tetragonal Bi3O2S3 in I4/mmm; HSEsol; calculated band gap: 0.8 eV
orthorhombic Cd3SeS2 in Cmc2_1; HSE06; calculated band gap: 2.0 eV